PbHg₂Cu₄GeS₆Se₂ (space group Cm) by r2SCAN meta-GGA -> mixing energy relative to Cu₂HgPbS₃Se and Cu₂HgGeS₃Se in the Cm structure 13.01 meV per atom